r²SCAN+rVV10 run on MgSc2S4 thiospinel, neutral S vacancy finished: change of the net moment by a vacancy = 0.00 μB
r²SCAN+rVV10 run on GaSn2Bi (I-42d), neutral Ga vacancy finished: change of the net moment by a vacancy = 0.00 μB
r²SCAN+rVV10 run on ordered HgTe0.8Se0.2 (R3m), neutral Hg vacancy finished: change of the net moment by a vacancy = 0.00 μB
r2SCAN run on β-Cu2V2O7, neutral O vacancy finished: change of the net moment by a vacancy = 2.02 μB
r2SCAN run on CrRh5 (Cmmm), neutral Rh vacancy finished: change of the net moment by a vacancy = 0.41 μB
r2SCAN run on sulvanite-type Cu3TaSe4, neutral Cu vacancy finished: change of the net moment by a vacancy = 0.00 μB
HSE06 run on ZnGeO3 (Pnma), neutral O vacancy finished: change of the net moment by a vacancy = 0.00 μB
r2SCAN run on LaAu3Ge2 (C2/m), neutral La vacancy finished: change of the net moment by a vacancy = 0.00 μB
r2SCAN run on wolframite-type MnMoO4 (P2/c), neutral O vacancy finished: change of the net moment by a vacancy = 0.01 μB
r²SCAN+U run on Mn3Ga2Si3O12 garnet, neutral O vacancy finished: change of the net moment by a vacancy = 0.00 μB
r2SCAN run on Pb3ZrTi2O9 (Pmm2), neutral Pb vacancy finished: change of the net moment by a vacancy = 0.00 μB
r2SCAN run on LuTiTaO6 (Pna21), neutral O vacancy finished: change of the net moment by a vacancy = 0.00 μB
r2SCAN run on Pt2Se3 (C2/m), neutral Se vacancy finished: change of the net moment by a vacancy = 0.00 μB
r²SCAN+rVV10 run on ordered AgTe0.5Se0.5 (Cm), neutral Te vacancy finished: change of the net moment by a vacancy = 0.00 μB
r2SCAN run on HoFe2Ge2 (I4/mmm), neutral Fe vacancy (remark: 4f moments left out) finished: change of the net moment by a vacancy = -2.36 μB
r2SCAN run on Al3O3N (R-3m), neutral Al vacancy finished: change of the net moment by a vacancy = 2.68 μB
r2SCAN run on Sr4Ir6O19 (I23), neutral O vacancy finished: change of the net moment by a vacancy = 2.9 μB
r2SCAN run on MnPd4Al3 (R-3m), neutral Al vacancy finished: change of the net moment by a vacancy = -0.10 μB
r2SCAN run on Ba3La2O6 (P-3m1), neutral O vacancy finished: change of the net moment by a vacancy = 1.08 μB
r2SCAN run on Cd2ScSbO6 (P21/c), neutral O vacancy finished: change of the net moment by a vacancy = 0.00 μB
r2SCAN run on La2MgPtO6 (P21/c), neutral O vacancy finished: change of the net moment by a vacancy = 0.00 μB
r2SCAN run on KPt2Se3 (P-3m1), neutral Se vacancy finished: change of the net moment by a vacancy = 0.00 μB
r2SCAN run on orthorhombic LaScO3 (Pnma), neutral Sc vacancy finished: change of the net moment by a vacancy = 1 μB
r²SCAN+rVV10 run on Li2Co3NbO8 (P4332), neutral O vacancy finished: change of the net moment by a vacancy = 0.00 μB
r²SCAN+rVV10 run on CdGeI4 (C2/m), neutral Ge vacancy finished: change of the net moment by a vacancy = 1.23 μB
r²SCAN+rVV10 run on Cr2Rh3 (I4/mmm), neutral Rh vacancy finished: change of the net moment by a vacancy = 0.52 μB
r²SCAN+rVV10 run on Sc2GaTe (R-3m), neutral Ga vacancy finished: change of the net moment by a vacancy = 0.00 μB
r2SCAN run on Hf3SbN (Cmcm), neutral N vacancy finished: change of the net moment by a vacancy = 0.00 μB
r2SCAN run on Cu3AsS4 (P-43m), neutral Cu vacancy finished: change of the net moment by a vacancy = 0.00 μB
PBEsol run on 6H-perovskite Ba3MgIr2O9, neutral O vacancy finished: change of the net moment by a vacancy = 0.00 μB
r2SCAN run on GaAlSb2 (R3m), neutral Al vacancy finished: change of the net moment by a vacancy = 0.00 μB
r2SCAN run on Mg2In2Te5 (P-3m1), neutral Mg vacancy finished: change of the net moment by a vacancy = 0.00 μB